First-principles data

According to r²SCAN, Mg2HgMnTe4 (space group P3m1) (remark: not the ground state) has an onset of strong absorption (10 per μm) of 2.527 eV, a reflectance at 589 nm of 23.56 %, a refractive index at 589 nm of 2.865, an extinction coefficient at 589 nm of 0.234, a refractive index at 193 nm of 1.671 and an extinction coefficient at 193 nm of 2.066. At the GGA-PBEsol level, BaZrTi2O7 (space group No. 5) (remark: doubtful: two programs disagree under PBEsol) shows a mean electron mass of 2.18 electron masses. At the r²SCAN level, Ti2CoNiSi2 (space group No. 160) shows an elastic constant C33 of 207.6 GPa, an elastic constant C44 of 45.40 GPa, a Poisson's ratio (Hill average) of 0.355, a longitudinal speed of sound in a polycrystal of 6.531 km/s, a transverse speed of sound in a polycrystal of 3.096 km/s and an elastic Debye temperature of 425.3 K. According to HSE, MnFeCo6 (space group No. 47) has a calculated band gap of 0.00 eV. According to GGA-PBEsol, WFeNi6 (space group No. 123) (at 5 GPa) has a density of states within about 0.2 eV of the Fermi level of 1.198 states/eV per atom, a spin polarisation near the Fermi level of -41.03 %, a largest spin moment on one atom of 2.911 μB, a magnetocrystalline anisotropy (positive for an easy axis) of 0.066 meV/atom, a magnetocrystalline anisotropy per volume (positive for an easy axis) of 0.967 MJ/m³ and an orbital moment of the most magnetic element of 0.070 μB. At the PBEsol+SOC level, NdBiSbO4I (space group No. 139) shows a density of states within about 0.4 eV of the Fermi level of 0.613 states/eV per atom, a largest spin moment on one atom of 2.761 μB and a largest orbital moment on one atom, in size of 1.841 μB. According to rVV10, C6H14Cl2N2O2Zn (space group No. 2) (remark: doubtful) has a mean electron mass of 4.45 electron masses. At the HSE level, CeAu6Si2 (space group P4/mmm) shows a net moment of 0.12 μB per atom.